Simulation summary

PET-OMat-S (machine-learned potential) predicts that tetragonal ordered Mg₀.₅Cd₀.₅GeP₂ in I4̄ has a ΔEf of -0.22 eV/atom.
HISS predicts that cubic Pt1 Rh3 in Pm3̄m has a DOS near EF (about ±0.2 eV) of 0.866 states/eV per atom and an average electron speed at the Fermi level of 6.004 10⁵ m/s.
TASK gives Sr3As2 in P-3m1 an average electron effective mass of 0.43 m₀.
PBEsol+DMFT predicts that trigonal Ag1 Al1 Ni1 Zr1 in P3̄m1 has a highest long-lived on-site d-electron moment in the paramagnetic (PM) phase of 0.063 μ_B, a largest equal-time local magnetic moment of any d shell of 1.029 μ_B and a m*/m_band of 1.095.
SevenNet-l3i5+D3(BJ) (machine-learned potential) gives ZnCdAl2Br8 in P1 a ΔEf of -1.13 eV/atom.
GGA-PBEsol gives L12 TiIr₃ ((111)-plane biaxial strain: -1%) (remark: without LO-TO splitting) a top zone-centre optical mode of 234 cm⁻¹.
r²SCAN gives tetragonal hafnium oxysulfide in P4/nmm a unit-cell parameter a of 3.555 Å, a unit cell dimension c of 6.336 Å, a theoretical density of 9.396 g/cm3 and a nearest-neighbor distance averaged over all atoms of 2.360 Å.
MACE-MPA-0 (machine-learned potential) gives orthorhombic Pb1 Se2 Sn3 Te2 in Cmmm a θD from elastic constants of 183.8 K.
PBEsol+DMFT gives La2CrMoO8 in C2 (+3% uniaxial strain along [001], other dimensions held) a theoretical bandgap of 0.94 eV.
GGA-PBEsol predicts that hexagonal Hf3 N4 V1 in P6̄m2 has a V/N of 10.7 A^3/atom.
SevenNet-l3i5 (machine-learned potential) gives BaHBrCl in Pm (at 1 GPa) (remark: without LO-TO splitting) a top zone-centre optical mode of 4329 cm⁻¹.
MACE-MPA-0 (machine-learned potential) gives tetragonal Pd8 Re1 in I4/mmm (remark: without LO-TO splitting) a top zone-centre optical mode of 194 cm⁻¹.